Computed values

NiAl (CsCl prototype), Σ3 (111)[1-10] symmetric tilt grain boundary, Al on Ni site, replacing Ni at a distance of 2.6 Å from the grain-boundary plane, 0.57 nm² per antisite atom
functional: r2SCAN
remark: not checked against measurements
E_seg relative to a substitutional site in bulk NiAl (negative if bound): -0.41 eV